Calculated properties

ScFe2B2C (I4/mmm) | r2SCAN (remark: metallic, and in good metals electrons carry most of the heat) | Pugh's ductility index (B/G) 2.12 | speed of longitudinal sound waves 7.57 km/s | v_t 4.07 km/s | average elastic wave velocity v_m 4.55 km/s | Θ_D 621 K | κ_min 1.8 W/m·K
La2YRh9 (R-3m) | r2SCAN | real part of the relative permittivity at 633 nm -8.0 | imaginary part of the dielectric function at 633 nm 29
C17H19ClO (P-1) | r2SCAN+rVV10 | electron effective mass along a direction 4° from [110] 3.1 m₀ | electron effective mass along a direction 19° from [1−10] 6.7 m₀
K2EuMgSb2 (Pmc2_1) | r2SCAN+rVV10 | m_e* along a 0.36 m₀ | conduction-band effective mass along c 0.47 m₀ | effective mass of electrons along the crystallographic b axis 1.2 m₀
LaCuSnS3 (Cmcm) | r2SCAN | conduction-band density-of-states effective mass 1.9 m₀ | effective density of states for electrons at T = 300 K 6.6e+19 cm⁻³ | energy separation between the two lowest conduction bands 0.07 eV | valence-band hole effective mass 1.1 m₀ | m_h* (DOS) 1.1 m₀ | hole effective density of states (Nv) at 300 K 2.8e+19 cm⁻³
ordered Ba1.5Ca0.5Ag (C2/m) | r2SCAN | Ba 5p orbital occupancy per atom 6.0 | occupied Ba 5p band centre relative to E_F -14.61 eV | Ag 4d orbital occupancy per atom 9.9 | occupied Ag 4d band centre relative to E_F -5.07 eV
ZrTi2InN (P4/mmm) | r2SCAN | formation energy per atom -0.99 eV atom⁻¹
Zn2Ga4Al3 (P3m1) | r2SCAN | maximum ρλ over the transport axes 7.10 ×10⁻¹⁶ Ω m²
TiTe5 (Cm) | r2SCAN+rVV10 | stiffness matrix element C11 49.1 GPa | stiffness matrix element C12 19.8 GPa | stiffness matrix element C13 6.9 GPa | stiffness matrix element C22 88.0 GPa | stiffness matrix element C23 9.8 GPa | stiffness matrix element C33 31.0 GPa
Na2TlInSe4 (I-4) | r2SCAN+rVV10 | ab-plane hole mass 1.2 m₀ | hole effective mass along the c axis 0.40 m₀
ScPd4CuGa2 (P4/mmm) | r2SCAN | real part of the relative permittivity at 633 nm 3.5 | imaginary part of the dielectric function at 633 nm 16
ZrNi2Ir (P4/mmm) | r2SCAN | volume 13.8 Å³ per atom
Mg4Bi (I4/m) | r2SCAN | CIE 1976 lightness 90 | CIELAB a* (+ red, − green) -1 | b* value 1 | C* 1
Nb3V2B6 (Cmmm) | r2SCAN | optical absorption per unit volume of a small spherical particle in water between 400 and 700 nm 13 μm²/μm³ | optical absorption per unit volume of a small spherical particle in water between 700 and 1350 nm 4.9 μm²/μm³
γ-MnO(OH) (P21/c) | r2SCAN+U | net magnetization 0.00 Bohr magnetons per atom
MnPd6Ga5 (Cmmm) | r2SCAN | plasma frequency ω_p 6.33 eV | root-mean-square Fermi velocity 8.04 ×10⁵ m/s | ρ_0λ product 10.2 ×10⁻¹⁶ Ω m² | lowest Drude plasma frequency 6.13 eV | maximum plasma energy ħω_p 6.69 eV | ρ_0λ along the best axis 9.27 ×10⁻¹⁶ Ω m²